Calculated properties

| Formula | System | Theory | Remark | Harmonic vibrational frequency (intensity-weighted average) [cm^-1] |
|---|---|---|---|---|
| α-cristobalite SiO2(101) with 4.9 single silanols per nm² | band of the Si-O stretch of OH bonded to Si (mixed with the motion of the slab's own bonds; bend of OH bonded to Si; the higher in wavenumber of 2 such; 6 modes per cell) at the reacting site after the step Hf-O-H* + ZrCl4 → Hf-O-ZrCl3* + HCl (earlier: HfCl4 binds at O-H and loses Cl as HCl, then H2O replaces the grafted group's Cl with OH, releasing HCl (three times)), 1.6 nm² cell | GGA-PBEsol | such values missed their lab check in r2SCAN+rVV10; the product may have lower forms | 962 |